DFT results

Q: What does B2GP-PLYP-D3(BJ)//ωB97X-D3(BJ) give for gaseous Pt(CO)2 (name: dicarbonylplatinum) (remark: this method's mean absolute error is over its lab check's limit)?
A: The adiabatic ionisation potential (AIP) is 9.17 eV.